## Ruddlesden–Popper Sr3V2O7 (space group I4/mmm)
DFT-PBEsol results
remark: doubtful
volume per atom: 12 A^3/atom

## Cl₂H₈N₄Zn (space group C2/m, no. 12)
PET-OMat-S+D3(BJ) (machine-learned potential) results
ΔH_f: -0.5 eV per atom

## rutile vanadium(IV) oxide, +1.5% uniaxial deformation along [110]
rMGGAC results
spin polarisation of the electronic states near the Fermi level: 100 %
largest local spin magnetic moment μ_spin: 1.153 μB

## KTe₂Zr (space group R3m, no. 160)
DFT-r2SCAN results
a-axis lattice constant: 4.153 Å
lattice parameter c: 25.42 Å
ρ: 5.057 g/cm3
average nearest-neighbor distance ⟨d_NN⟩: 3.077 Å

## AgCu₂Sn₆ (space group C2/m, no. 12)
SevenNet-l3i5 (machine-learned potential) results
volume per atom: 23 A^3/atom

## Al₄MgPd₅ (space group P4/mmm, no. 123)
HSE12s results
density of states N(E) averaged over approximately E_F ± 0.2 eV: 0.274 states/eV per atom

## Al₃Mn₂Pt (space group Pmmm, no. 47), AFM ↑↑↓↓
HISS results
remark: doubtful: it relaxed to a cell whose proportions differ from the given one's by over 8%
volume per atom: 15 A^3/atom

## Ga₂Tl (space group I4/mmm, no. 139)
DFT (LDA) results
computed VBM–CBM gap: 0.0 eV